Simulation summary

DFT (r2SCAN) run on Ce2ZrSe5 [Pnma, #62] finished: Vzz(Zr) = 4.75 ×10²¹ V/m², electric field gradient asymmetry η at the zirconium nucleus = 0.95, absolute value of eQV_zz/h at the zirconium nucleus = 20.2 MHz, highest ν_NQR(Zr) = 5.39 MHz
DFT (r2SCAN) run on ordered Ba1.5Ca0.5Ag [C2/m, #12] finished: Vzz(Ca) = 1.28 ×10²¹ V/m², electric field gradient asymmetry η at the calcium nucleus = 0.15, absolute value of eQV_zz/h at the calcium nucleus = 1.26 MHz, highest ν_NQR(Ca) = 0.270 MHz
DFT (r2SCAN) run on Cu6Zn8Si [R-3, #148] finished: Vzz(Cu) = -1.56 ×10²¹ V/m², electric field gradient asymmetry η at the copper nucleus = 0.59, absolute value of eQV_zz/h at the copper nucleus = 8.32 MHz, highest ν_NQR(Cu) = 4.39 MHz, Vzz(Si) = 5.61 ×10²¹ V/m², electric field gradient asymmetry η at the silicon nucleus = 0.00
DFT (r2SCAN) run on Au2GeTe [R-3m, #166] finished: Vzz(Ge) = 7.34 ×10²¹ V/m², electric field gradient asymmetry η at the germanium nucleus = 0.00, absolute value of eQV_zz/h at the germanium nucleus = 34.8 MHz, highest ν_NQR(Ge) = 5.80 MHz, Vzz(Te) = 13.0 ×10²¹ V/m², electric field gradient asymmetry η at the tellurium nucleus = 0.00
r²SCAN+rVV10 run on AgBiPtTe3 [Pnma] finished: Vzz(Ag) = 6.69 ×10²¹ V/m², electric field gradient asymmetry η at the silver nucleus = 0.09, Vzz(Bi) = 11.1 ×10²¹ V/m², electric field gradient asymmetry η at the bismuth nucleus = 0.70, absolute value of eQV_zz/h at the bismuth nucleus = 114 MHz, highest ν_NQR(Bi) = 18.2 MHz
r²SCAN+rVV10 run on La2Y4Sb3N2 [I4/mmm] finished: Vzz(N) = 0.21 ×10²¹ V/m², electric field gradient asymmetry η at the nitrogen nucleus = 0.00, absolute value of eQV_zz/h at the nitrogen nucleus = 0.102 MHz, highest ν_NQR(N) = 0.076 MHz
DFT (r2SCAN) run on Bi6TeO12 [R-3, #148] finished: Vzz(Bi) = -29.5 ×10²¹ V/m², electric field gradient asymmetry η at the bismuth nucleus = 0.85, absolute value of eQV_zz/h at the bismuth nucleus = 301 MHz, highest ν_NQR(Bi) = 47.1 MHz, Vzz(Te) = -0.054 ×10²¹ V/m², electric field gradient asymmetry η at the tellurium nucleus = 0.00
DFT (r2SCAN) run on CuAgZn4 [P4/mmm, #123] finished: Vzz(Cu) = 0.73 ×10²¹ V/m², electric field gradient asymmetry η at the copper nucleus = 0.00, absolute value of eQV_zz/h at the copper nucleus = 3.89 MHz, highest ν_NQR(Cu) = 1.94 MHz, Vzz(Ag) = 1.92 ×10²¹ V/m², electric field gradient asymmetry η at the silver nucleus = 0.00
DFT (r2SCAN) run on KAg2RhF6 [R-3, #148] finished: Vzz(K) = 1.64 ×10²¹ V/m², electric field gradient asymmetry η at the potassium nucleus = 0.00, absolute value of eQV_zz/h at the potassium nucleus = 2.39 MHz, highest ν_NQR(K) = 1.19 MHz, Vzz(Ag) = 6.48 ×10²¹ V/m², electric field gradient asymmetry η at the silver nucleus = 0.00
DFT (r2SCAN) run on CaLa7 [Fm-3m] finished: Vzz(Ca) = 0.00 ×10²¹ V/m²
r²SCAN+rVV10 run on Nb4S9Br8 [I4mm] finished: Vzz(Nb) = 4.48 ×10²¹ V/m², electric field gradient asymmetry η at the niobium nucleus = 0.18, absolute value of eQV_zz/h at the niobium nucleus = 34.6 MHz, highest ν_NQR(Nb) = 5.76 MHz
r²SCAN+U run on Ag6MgMo10O33 [P1, #1] finished: Vzz(Mg) = -1.40 ×10²¹ V/m², electric field gradient asymmetry η at the magnesium nucleus = 0.15, absolute value of eQV_zz/h at the magnesium nucleus = 6.73 MHz, highest ν_NQR(Mg) = 2.01 MHz
DFT (r2SCAN) run on Ba3SiO3(PO4)(OH) [C2, #5] finished: Vzz(H) = 2.99 ×10²¹ V/m², electric field gradient asymmetry η at the hydrogen nucleus = 0.06, absolute value of eQV_zz/h at the hydrogen nucleus = 0.207 MHz, highest ν_NQR(H) = 0.158 MHz, Vzz(Si) = 4.69 ×10²¹ V/m², electric field gradient asymmetry η at the silicon nucleus = 0.06
DFT (r2SCAN) run on Mg2Ag3Zn2 [C2/m, #12] finished: Vzz(Mg) = 0.17 ×10²¹ V/m², electric field gradient asymmetry η at the magnesium nucleus = 0.16, absolute value of eQV_zz/h at the magnesium nucleus = 0.816 MHz, highest ν_NQR(Mg) = 0.244 MHz, Vzz(Zn) = 0.66 ×10²¹ V/m², electric field gradient asymmetry η at the zinc nucleus = 0.86
DFT (r2SCAN) run on TiCuSn [P63/mmc, #194] finished: Vzz(Ti) = -6.17 ×10²¹ V/m², electric field gradient asymmetry η at the titanium nucleus = 0.02, absolute value of eQV_zz/h at the titanium nucleus = 36.9 MHz, highest ν_NQR(Ti) = 7.90 MHz, Vzz(Cu) = -0.60 ×10²¹ V/m², electric field gradient asymmetry η at the copper nucleus = 0.12
DFT (r2SCAN) run on Ti5ZnGa3 [P63/mcm, #193] finished: Vzz(Zn) = -1.47 ×10²¹ V/m², electric field gradient asymmetry η at the zinc nucleus = 0.00, absolute value of eQV_zz/h at the zinc nucleus = 4.32 MHz, highest ν_NQR(Zn) = 1.30 MHz, Vzz(Ga) = -5.30 ×10²¹ V/m², electric field gradient asymmetry η at the gallium nucleus = 0.16
DFT (r2SCAN) run on HfZrMoRh [P4mm, #99] finished: Vzz(Rh) = -7.12 ×10²¹ V/m², electric field gradient asymmetry η at the rhodium nucleus = 0.00
r²SCAN+rVV10 run on Mn2RuTe6 [P-31m, #162] finished: Vzz(Mn) = 0.05 ×10²¹ V/m², electric field gradient asymmetry η at the manganese nucleus = 0.00, absolute value of eQV_zz/h at the manganese nucleus = 0.410 MHz, highest ν_NQR(Mn) = 0.123 MHz, Vzz(Ru) = 0.68 ×10²¹ V/m², electric field gradient asymmetry η at the ruthenium nucleus = 0.00
DFT (r2SCAN) run on ordered Cs0.25Li0.75Cl [Cmcm, #63] finished: Vzz(Cs) = 5.91 ×10²¹ V/m², electric field gradient asymmetry η at the cesium nucleus = 0.04, absolute value of eQV_zz/h at the cesium nucleus = 0.490 MHz, highest ν_NQR(Cs) = 0.105 MHz
DFT (r2SCAN) run on HfMoFe [Imma, #74] finished: Vzz(Hf) = 4.86 ×10²¹ V/m², electric field gradient asymmetry η at the hafnium nucleus = 0.68, absolute value of eQV_zz/h at the hafnium nucleus = 396 MHz, highest ν_NQR(Hf) = 80.7 MHz, Vzz(Mo) = -4.18 ×10²¹ V/m², electric field gradient asymmetry η at the molybdenum nucleus = 0.54
r²SCAN+U run on PbTiO3-type Bi2ZnVO6 finished: Vzz(Bi) = -29.0 ×10²¹ V/m², electric field gradient asymmetry η at the bismuth nucleus = 0.54, absolute value of eQV_zz/h at the bismuth nucleus = 296 MHz, highest ν_NQR(Bi) = 48.1 MHz, Vzz(Zn) = -6.92 ×10²¹ V/m², electric field gradient asymmetry η at the zinc nucleus = 0.00
DFT (r2SCAN) run on VZn8 [I4/mmm, #139] finished: Vzz(V) = 1.87 ×10²¹ V/m², electric field gradient asymmetry η at the vanadium nucleus = 0.00, absolute value of eQV_zz/h at the vanadium nucleus = 2.35 MHz, highest ν_NQR(V) = 0.504 MHz
DFT (r2SCAN) run on ReTcO6 [Fm-3m, #225] finished: Vzz(Re) = 0.00 ×10²¹ V/m², Vzz(Tc) = 0.00 ×10²¹ V/m², Vzz(O) = 4.59 ×10²¹ V/m², electric field gradient asymmetry η at the oxygen nucleus = 0.00, absolute value of eQV_zz/h at the oxygen nucleus = 2.84 MHz, highest ν_NQR(O) = 0.853 MHz
DFT (r2SCAN) run on Ho3Si3O10F [P21/c, #14] finished: Vzz(F) = -2.70 ×10²¹ V/m², electric field gradient asymmetry η at the fluorine nucleus = 0.10
DFT (r2SCAN) run on Y3Pd2Ga4 [C2/m] finished: Vzz(Pd) = 17.6 ×10²¹ V/m², electric field gradient asymmetry η at the palladium nucleus = 0.02, absolute value of eQV_zz/h at the palladium nucleus = 281 MHz, highest ν_NQR(Pd) = 84.4 MHz
r²SCAN+rVV10 run on BaAg2CrSe4 [I222, #23] finished: Vzz(Cr) = 2.18 ×10²¹ V/m², electric field gradient asymmetry η at the chromium nucleus = 0.56, absolute value of eQV_zz/h at the chromium nucleus = 7.89 MHz, highest ν_NQR(Cr) = 4.15 MHz, Vzz(Se) = -14.2 ×10²¹ V/m², electric field gradient asymmetry η at the selenium nucleus = 0.50
DFT (r2SCAN) run on Zr4CuP [P4/mcc, #124] finished: Vzz(Zr) = 5.30 ×10²¹ V/m², electric field gradient asymmetry η at the zirconium nucleus = 0.02, absolute value of eQV_zz/h at the zirconium nucleus = 22.6 MHz, highest ν_NQR(Zr) = 6.77 MHz, Vzz(Cu) = 3.06 ×10²¹ V/m², electric field gradient asymmetry η at the copper nucleus = 0.00
DFT (r2SCAN) run on Sc3Sn [Pmmn, #59] finished: Vzz(Sn) = 4.59 ×10²¹ V/m², electric field gradient asymmetry η at the tin nucleus = 0.59
r²SCAN+U run on CoSn3(PO4)4 [Pm, #6] finished: Vzz(Co) = 8.68 ×10²¹ V/m², electric field gradient asymmetry η at the cobalt nucleus = 0.34, absolute value of eQV_zz/h at the cobalt nucleus = 88.1 MHz, highest ν_NQR(Co) = 18.7 MHz
DFT (r2SCAN) run on Fr2Na3H5 [C2/m] finished: Vzz(Fr) = -13.5 ×10²¹ V/m², electric field gradient asymmetry η at the francium nucleus = 0.85
DFT (r2SCAN) run on CsSi3O6(OH) [P212121, #19] finished: Vzz(Cs) = -9.13 ×10²¹ V/m², electric field gradient asymmetry η at the cesium nucleus = 0.35, absolute value of eQV_zz/h at the cesium nucleus = 0.757 MHz, highest ν_NQR(Cs) = 0.160 MHz, Vzz(H) = 1.35 ×10²¹ V/m², electric field gradient asymmetry η at the hydrogen nucleus = 0.13
DFT (r2SCAN) run on MgPdIr2O6 [Cmmm] finished: Vzz(Mg) = 2.11 ×10²¹ V/m², electric field gradient asymmetry η at the magnesium nucleus = 0.15, absolute value of eQV_zz/h at the magnesium nucleus = 10.2 MHz, highest ν_NQR(Mg) = 3.04 MHz